Task: estimate the HSE06 on r2SCAN+rVV10 geometries result for ML SnS₂ atop polar ML CuBiP₂S₆ (√3×√3 on 1×1 cells, rotated by 30°, the polar layer strained to fit, the polar layer's dipole away from SnS2, which lies on its side without the Cu) (remark: not checked against measurements).
Answer: theoretical energy band gap 1.90 eV

Q: What does HSE06 on r2SCAN+rVV10 geometries give for tetragonal (P42/nmc) ZrO2 with Ga on 3.12% of the cation sites and V on 3.12% of the cation sites (stress-free, one quasi-random Zr30GaVO64 cell) (remark: not checked against measurements)?
A: The theoretical energy band gap (counting any defect levels) is 3.96 eV.

Q: What does HSE06 on r2SCAN+rVV10 geometries give for halite-type AlN with antimony replacing 4.17% of the host cations (stress-free, one quasi-random Al46Sb2N48 cell) (remark: this method missed its lab check)?
A: The theoretical energy band gap (counting any defect levels) is 2.96 eV.

Task: estimate the HSE06 on r2SCAN+rVV10 geometries result for monoclinic P21/c ZrO₂ with 6.25% cation-site Ho doping and 1.56% of O sites vacant for charge compensation (stress-free, one quasi-random Zr30Ho2O63 cell) (remark: not checked against measurements; 4f levels left out).
Answer: theoretical energy band gap (counting any defect levels) 5.11 eV

Task: estimate the HSE06 on r2SCAN+rVV10 geometries result for Y-doped polar orthorhombic HfO₂ (Pca2₁) with Y on 6.25% of cation sites and charge-compensating vacancies on 1.56% of O sites ((111) film at +3% biaxial strain, one quasi-random Hf30Y2O63 cell, lowest unconstrained path found for polarization reversal in 32 formula units).
Answer: theoretical energy band gap (at the transition state) 5.27 eV

Task: estimate the DD-PBE0 on r2SCAN+rVV10 geometries result for perovskite BaZrO3 with 1 Bi for Ba and 1 Na for Ba in 8 formula units (lowest arrangement found, stress-free, space group Pm) (remark: not checked against measurements).
Answer: theoretical energy band gap 5.16 eV

Q: What does HSE06 on r2SCAN+rVV10 geometries give for zinc blende GaN with As on 4.17% of the anion sites (stress-free, Ga48N46As2 cell) (remark: this method missed its lab check)?
A: The theoretical energy band gap (counting any defect levels) is 2.47 eV.

Task: estimate the r2SCAN result for Zn-Si co-doped h-BN-like AlN (16.7% Zn, 16.7% Si of cation sites), constrained to be planar (clamped to the wurtzite phase's (0001) plane at -1% biaxial strain, one quasi-random Al32Zn8Si8N48 cell) (remark: the same calculation in HSE06 missed its lab check).
Answer: theoretical energy band gap (counting any defect levels) 2.88 eV